LaAuSe₂ (Pnnm) | GGA-PBEsol | directional harmonic mean hole mass ⟨1/mh*⟩⁻¹ 0.639 m₀
gahnite (zinc aluminate), +1% uniaxial strain along [110] | r²SCAN (remark: doubtful) | directional harmonic mean hole mass ⟨1/mh*⟩⁻¹ 0.989 m₀
spinel zinc gallium oxide, +1.6% uniaxial strain along [001] | vdW-DF3-opt1 (remark: doubtful) | directional harmonic mean hole mass ⟨1/mh*⟩⁻¹ 1.639 m₀
K2PbCl4 (C2/m) | GGA-PBEsol | directional harmonic mean hole mass ⟨1/mh*⟩⁻¹ 1.149 m₀ | Hill shear modulus 8.30 GPa | VRH Young's modulus 21.28 GPa | isotropic Poisson ratio (VRH) 0.282 | longitudinal sound velocity vl (polycrystalline) 2.879 km s⁻¹